{"compound": "IrAl", "space_group": "Pm-3m", "method": "PBEsol on rescaled r2SCAN geometries", "remark": "not checked against measurements", "bulk ballistic conductance per area at 300 K (along [110]) [×10¹⁵ S/m²]": 0.321}